First-principles data

monoclinic In3NbS6 (C2/m, no. 12) | r2SCAN+rVV10 | magnetic moment per atom 0.0 μ_B/atom
tetragonal PtGe2O6 (P42/mnm, no. 136), nonmagnetic calculation | r²SCAN | B_0 258 GPa